DFT results

Compound & System & Method & Remark & Harmonic wavenumber [cm-1] \\
\hline
α-cristobalite SiO₂(101) with a single-silanol density of 4.9 nm⁻² & gain peak (mostly the O-H stretch of OH bonded to Ir and Si) in the infrared difference spectrum (after less before, reacting groups only, field normal to the surface, 20 cm-1 line width) of the step O-H* + Ir(EtCp)(cod) → O-Ir(cod)* + EtCpH (cod = 1,5-cyclooctadiene), 1.6 nm² cell & r²SCAN+rVV10 & such values missed their lab check in r2SCAN+rVV10; the product may have lower forms & 3739 \\